PBEsol run on orthorhombic La5ScAl2 (Amm2, no. 38) finished: net spin moment = 0.00 μB per atom